DFT results

| Crystal | Space group | Theory | Remark | Formation energy [eV per atom] |
|---|---|---|---|---|
| Mo1 Se1 Te3 W1 | P6̄m2, #187 | LDA | doubtful: it includes the strain energy of another functional's geometry | -0.30 |
| platinum vanadium sulfide (Pt₂VS₆) | C2/m, #12 | PET-OMat-S (machine-learned potential) | doubtful: it includes the strain energy of another functional's geometry | -0.45 |
| C₁₂H₁₆CdN₂Te₈ | C2/m, #12 | r2SCAN+D3(BJ) | - | 0.19 |
| As1 Hg1 P1 | I2₁2₁2₁, #24 | mBEEF | - | 0.05 |